Simulation summary

| formula | case | theory | remark | quadrupole coupling C_Q of ⁶⁷Zn [MHz] | field-gradient asymmetry η |
|---|---|---|---|---|---|
| amorphous InGaZnO4 of low density (5.24 g/cm³) | Zn atom (bonded to 3 O; 3.88 Å from the defect) at an O vacancy holding one H (charge -1; as H on metal; the missing O was bonded to 1 Ga and 2 Zn; nearest metals Zn at 1.6 Å, Ga at 1.7 Å, Zn at 2.1 Å, Zn at 2.8 Å and Zn at 3.7 Å) | r2SCAN | such values missed their lab check; a learned potential made the glass; it may ionize in a larger cell; metals trap two of the electrons, and in HSE06 such forms are almost never as stable as charge +1 | 51.7 | 0.47 |